Compound & Case & Functional & Intrinsic atomic orbital charge on Ga [e] & Intrinsic atomic orbital charge on the 2,2′-bipyridine ligand [e] & Mean intrinsic atomic orbital charge per water ligand [e] & Intrinsic atomic orbital charge on the most positive H [e] \\
\hline
aqueous [Ga(C₁₀H₈N₂)(H₂O)₄]³⁺ ion & octahedral, singlet, ligand bound by 2 ring N; ligand, in any protonation state: 2,2′-bipyridine & ωB97M-V/SMD//B3LYP-D4 with no outer waters & 1.34 & 0.66 & 0.25 & 0.456 \\